First-principles data

Compound & Symmetry & System & Functional & Remark & Result \\
\hline
amorphous InGaZnO4 & - & Zn atom (bonded to 3 O; to 4 O without the defect; 2.55 Å from the defect) at an O vacancy holding two H (charge +2; as one H on metal and a hydroxyl; the missing O was bonded to 2 Ga and 1 Zn; nearest metals Ga at 1.8 Å, Ga at 1.9 Å, Zn at 2.5 Å, Zn at 3.9 Å and Ga at 3.9 Å) & r2SCAN & not checked against measurements; a learned potential made the glass; without the cell's charged background, about 0.2 eV higher per unit of positive charge; with the core hole its sign may differ & initial-state contribution to the Zn 1s binding energy shift from the average over Zn atoms in the defect-free film 1.20 eV; Zn 1s binding energy shift without final-state effects, relative to the same atom in the absence of the defect 0.85 eV \\
germanium & #227 & Ge knock-on, single 51.4 eV recoil along [-0.04 -0.73 1] in a 144-atom cell at 0 K, 4-fold Ge coordination, launched 35° from the vector to a bonded neighbour, initial line of flight passing 0.6 Å from the Ge atom 4.0 Å ahead & r2SCAN molecular dynamics & - & instantaneous KE of the primary recoil (t = 5.82 fs) 48.36 eV; instantaneous KE of the primary recoil (t = 7.82 fs) 45.72 eV; instantaneous KE of the primary recoil (t = 12.02 fs) 39.27 eV; instantaneous KE of the primary recoil (t = 17.64 fs) 36.62 eV; instantaneous KE of the primary recoil (t = 25.89 fs) 28.38 eV; instantaneous KE of the primary recoil (t = 39.91 fs) 9.43 eV \\
adsorbed layer of titanium atoms on the Si termination of C49-TiSi$_2$(021) (lattice constants a < c < b) & - & surface cell area 1.36 nm² & RPBE//rev-vdW-DF2 & not checked against measurements; lies above a mixture of thinner and denser layers in rev-vdW-DF2; may include the slab's own magnetism; the program warned about an electronic state & average formation energy per adsorbate at a coverage of 11.1 nm⁻², relative to bulk Ti -0.10 eV; average formation energy per adsorbate at a coverage of 12.5 nm⁻², relative to bulk Ti -0.05 eV \\
Pt solute atom at the Σ3 (111) symmetric tilt grain boundary about [1$\bar{1}$0] in fcc Cu & - & one Cu atom replaced by solute per 0.66 nm² of GB, 2.1 Å from the boundary plane & r2SCAN & this method missed its lab check & segregation energy relative to a substitutional site in bulk Cu (negative = favorable segregation) 0.02 eV \\
c-elemental silicon & - & substitutional As atom (AsSi), charge state +1, free-carrier scattering neglected, defect concentration 1 × 10²⁰ cm⁻³, T = 300 K, RTA & PBEsol (partly with r2SCAN force constants) + T-matrix and Boltzmann transport & the same calculation in r2SCAN missed its lab check on dopants that give free carriers & vibrational frequency below which modes carry 50% of the phonon heat flux 1.6 THz; phonon MFP at 50% thermal conductivity accumulation 1300 nm \\
(001)-oriented SrTiO$_3$/LaAlO$_3$ perovskite superlattice & - & repeated bilayers of 1 and 1 cation planes, free of stress, P4bm symmetry, pseudocubic axes chosen so that a ≤ b & r2SCAN+rVV10 & not checked against measurements & cell length a 3.825 Å; b-axis length 3.825 Å; cell parameter along the c axis 3.866 Å; cell volume per formula unit 56.55 Å^3; average bond angle at the anions bridging octahedra 170.9 deg \\
aqueous cleavage of the Si-Si bond of Si(BH3⁻)(SiH3)(OH)-SiH3 (a cluster model of silicon with boron) by water & - & model with 3 extra explicit waters, reacting directly in pure water without forming an adduct & DLPNO-CCSD(T)/CBS//B3LYP-D4 plus ωB97M-V/SMD solvation & this method missed its lab check; in ωB97M-V/SMD it lies below a neighboring minimum, so is no barrier from that side & ΔG(TS2, 2 H transfers) vs. separated reactants at 25 °C 101.8 kJ/mol \\
anatase titanium(IV) oxide & #141 & Ti-site Mg (MgTi), charge 0, atom: O with 1 O at 1.51 Å and 2 Ti at 1.96 to 2.03 Å, 2.5 Å from the defect & HSE06 ΔSCF on r2SCAN geometries & such values missed their lab check; metastable, as the same atoms form a lower defect & O 1s BE shift vs. pristine crystal 2.68 eV \\
gaseous HfCl2(OMe)⁺ & - & singlet, cation of: dichloro(methoxo)hafnium & ωB97X-D3(BJ) & - & distance from the hafnium centre to a ligand chlorine atom 2.279 Å; distance between Hf and O 1.833 Å; Cl-Hf-Cl bond angle 113 deg; Cl–Hf–O angle 111 deg \\
an isolated pair of neutral Ge and Tl atoms & - & lowest electronic state found & scalar-relativistic r2SCAN & - & ε$_{HOMO}$(R = 0.8 Å) -2.56 eV; ε$_{HOMO}$(R = 0.9 Å) -5.84 eV; ε$_{HOMO}$(R = 1 Å) -6.24 eV; ε$_{HOMO}$(R = 1.1 Å) -5.93 eV; ε$_{HOMO}$(R = 1.2 Å) -5.65 eV; ε$_{HOMO}$(R = 1.3 Å) -5.44 eV \\
the aqueous cleavage of the Si-N bond of Si(OSiH3)2(OH)-NHSiH3 (a cluster model of silicon oxynitride) by H3PO4 & - & 3 further explicit waters, etchant at 1 mol/L, associative path & ωB97M-V/C-PCM//B3LYP-D4 & this method missed its lab check; the change with temperature is unreliable; ωB97M-V's Si-N barriers are far below those from measured etch rates & per-bond log10 TST rate (rate in s⁻¹) for 1 M etchant at T = 80 °C 4.8; per-bond log10 TST rate (rate in s⁻¹) for 1 M etchant at T = 160 °C 4.4 \\
c-boron monoarsenide & - & B-site W (WB) & DD-RSH-CAM & spin-orbit coupling matters here, and is left out; less sure for a partly filled d or f shell & charge-state transition level (1+/0) referenced to the VBM 0.57 eV; charge-state transition level (1+/0) under the CBM 1.22 eV; charge-state transition level (0/1-) referenced to the VBM 1.02 eV; charge-state transition level (0/1-) under the CBM 0.77 eV \\
the gas-phase dissociative ionization e⁻ + Al(MeCp) → Al⁺ + MeCp + 2 e⁻ & - & - & r2SCAN-D4//ωB97X-D3(BJ) & not checked against measurements & thermodynamic threshold energy at 0 K 9.96 eV \\
Mg at the Σ3 (112)[1$\bar{1}$0] symmetric tilt grain boundary of bcc Mo & - & solute coverage of one atom per 0.73 nm² & r2SCAN & this method missed its lab check & impurity segregation energy from substitutional solution in bulk molybdenum, energetically most favourable site (negative if bound) -0.02 eV \\
clean bixbyite In$_2$O$_3$(111) surface & - & etch step HCl(g) → Cl (on 2 In) + H (on 1 O) (HCl splitting its H-Cl bond, starting over In and O), 1.78 nm² surface cell & r2SCAN+rVV10 & not checked against measurements & product energy minus the sum of the isolated reactant energies -2.80 eV \\
diamond-cubic Si (Fd-3m) with 3.12% of its atoms replaced by Al (1.5×10²¹ cm⁻³) & - & regularly spaced neutral dopants, constrained to the pristine r2SCAN cell, no SO coupling & r2SCAN & not checked against measurements & M$_{rms}$·V$_{cell}$ for dopant scattering of holes (q = 0.82 Å⁻¹, states 0.32 eV from E$_v$) 99 eV Å³ \\
[Ga(H$_2$O)$_6$]^3+ + C$_2$H$_2$N$_3$^- <=> [Ga(C$_2$H$_3$N$_3$)(OH)(H$_2$O)$_4$]^2+ + H$_2$O (aqueous) & - & ligand, in any protonation state: 1,2,3-triazole & r2SCAN-D4/SMD//B3LYP-D4 with no outer waters & the same calculation in ωB97M-V/SMD missed its lab check; the method's mean absolute error on like measurements is 8.8 log units & log K for binding at 25 °C 18.5 \\
gaseous Sn(NEtMe)2 & - & name: bis(ethylmethylamido)tin & B2GP-PLYP-D3(BJ)//ωB97X-D3(BJ) & not checked against measurements; spin-contaminated & vertical ionization energy 7.39 eV \\
CaMgSi$_2$O$_6$ (amorphous) & - & reaction Ca-O + H2O → Ca-OH + H-O of one molecule with one Ca-O bond, one representative scissile bond (2.27 Å), attacked Ca centre bound to 6 O, leaving-group O bound to 1 Si and 2 Ca at 117° and 135° to the scissile bond & rev-vdW-DF2 on r2SCAN+rVV10 geometries & the same calculation in r2SCAN+rVV10 missed its lab check on reaction energies; a learned potential made the glass; other bonds change too; the search is unsure in glasses with a metal; the attacked bond doesn't fully break & reaction energy relative to the gas-phase molecule and the pristine glass (negative = exothermic) 0.63 eV \\
2H-moly disulfide & #194 & Mo-site Si (SiMo) & HSE06 & - & charge-state transition level (0/1-) referenced to the VBM 0.30 eV; charge-state transition level (0/1-) under the CBM 1.15 eV; charge-state transition level (1-/2-) referenced to the VBM 0.79 eV; charge-state transition level (1-/2-) under the CBM 0.66 eV \\
amorphous Al2O3 on amorphous InGaZnO4 & - & O atom (bonded to 3 Al at 1.74 to 1.90 Å; 2.5 Å from the defect's centre; 5.1 Å into the amorphous Al2O3 from the interface) at an O vacancy (charge 0; 5.1 Å into the amorphous Al2O3 from the interface) in a stack & HSE06 ΔSCF & atoms' shifts narrowly missed their lab check; one small model of the interface & O 1s BE shift vs. the same atom without the defect 0.07 eV \\
Al$_5$Ni$_2$Zr & #139 & grain-boundary-free, perfectly rough surfaces (p = 0), orientationally averaged & RPBE + a Boltzmann size-effect model & not checked against measurements; its bulk resistivity comes from a calculation that missed its lab check & thin-film resistivity at 295 K and 5 nm thickness 39.4 micro-ohm cm; thin-film resistivity at 295 K and 10 nm thickness 29.1 micro-ohm cm; thin-film resistivity at 295 K and 20 nm thickness 23.4 micro-ohm cm; thin-film resistivity at 295 K and 50 nm thickness 19.9 micro-ohm cm \\
bare monoclinic HfO2(-111) & - & recoil ejection of O from the surface, kick along the outward normal to the O atom, which has 2 O-Hf bonds to the surface and is outermost, 1.31 nm² cell at 0 K, one trajectory after a recoil of 10.97 eV & r2SCAN molecular dynamics & - & ΔE$_{pot}$(t = 56.59 fs) 9.18 eV; ΔE$_{pot}$(t = 69.07 fs) 9.34 eV \\
amorphous Al$_2$O$_3$ with 7.2 OH/nm² & - & bis(cyclopentadienyl)dihydridomolybdenum adsorbed on a full inhibitor layer of (dimethylamino)trimethylsilane (bound by SiMe3(NMe2) + H* → SiC3H9* + C2H7N; 2.7 per nm²), A = 1.11 nm², P = 10 Pa & transition-state theory on optB88-vdW//r2SCAN+rVV10 & not checked against measurements; one patch of a glass that a learned potential made; the slab has a lower form; with estimated vibrations & log10(equilibrium coverage) of the molecularly adsorbed species at 250 °C, as a fraction of sites and with reactions neglected -5.7 \\